1. surface reaction Ta(NH₃)I₄(ads) → Ta(NH₂)(HI)I₃(ads) on N-terminated ε-TaN(101̄1): rev-vdW-DF2 (remark: this method missed its lab check; only an estimate, as no saddle converged) activation energy from the adsorbed reactant 1.98 eV